Computed values

Ti4MnSe8 (R-3m), Pb_Ti center (site 2 of 2), 1 of 16 replaced | SevenNet-0 (machine-learned potential) | substitution energy 2.89 eV
Heusler Co2MnGa (Fm-3m) | DFT-PBEsol | density of states within about 0.4 eV of the Fermi level 0.707 states/eV per atom | spin polarisation near the Fermi level 59.64 % | largest spin moment on one atom 2.641 μB [observed: ordered moment 3 μB (L21, for Mn)]
YSc2InN4 (Pmmm), neutral N_i center, 32-atom supercell | DFT-r2SCAN | net spin moment of the cell 1 μB | largest spin moment on one atom 0.293 μB
K3Cl2I (P-3m1) | DFT-r2SCAN | calculated smallest direct gap 4.268 eV
La3Y2ScTe6 (C2/m), neutral V_Te center (next to 3 La, 2 Sc and 1 Y), 36-atom supercell | DFT-r2SCAN | density of states within about 0.4 eV of the Fermi level 0.688 states/eV per atom
Ru3Ir2Co (P-3m1) | DFT-HSE06 (remark: doubtful: it includes the strain energy of another functional's geometry) | formation energy 0.06 eV/atom
In5AlAs2Sb4 (Pm), Hf_In center (site 1 of 5), 1 of 10 replaced | r2SCAN+rVV10 (remark: doubtful: the moment doesn't fit the electron count, so bands are partly filled on this k-mesh) | net spin moment of the cell 0.770 μB | largest spin moment on one atom 0.287 μB
Hf4ZrC5(110) (I4/m), film thickness 20.7 Å | HSEsol (remark: doubtful: it includes the strain energy of another functional's geometry) | surface energy 3.02 J/m2
Co7Ga3(110) (C2/m), film thickness 7.6 Å | optB86b-vdW | calculated band gap 0.00 eV
UO2Cl2 (uranyl chloride) (R-3m) | r2SCAN+D3(BJ) | calculated band gap 2.46 eV
Pd6AlSn2 (P-62m), (10-10) surface, 6.1 Å film | DFT-HSE06 | calculated band gap 0.00 eV
TiSn4S10 (P-3m1), neutral Ti_i center, relative to the pure elements, supercell of 45 atoms | GAM (remark: doubtful: it includes the strain energy of another functional's geometry) | formation energy -0.19 eV
HfNi7As2 (I4/mmm), neutral V_Ni center (4-fold site), 50-atom supercell | DFT-r2SCAN | density of states within about 0.4 eV of the Fermi level 0.427 states/eV per atom
SrIr2Si2, (100)-cut slab, ~8 Å thick, indexed on the ordered crystal's axes, outermost Ir replaced by Ni | HISS | work function 3.85 eV
InGa3Sb4 (P3m1) | DFT-HSE06 | calculated widest gap near the Fermi level 0.279 eV | calculated gap between filled and empty levels 0.279 eV [observed: Ga0.75In0.25Sb (alloy, F-43m): band gap 0.5 eV (polycrystal, 300 K, electrical and optical)]
Hf2S (dihafnium sulfide) (P63/mmc), Te_S center, 1 of 8 replaced | TM (remark: doubtful: it includes the strain energy of another functional's geometry) | substitution energy 2.66 eV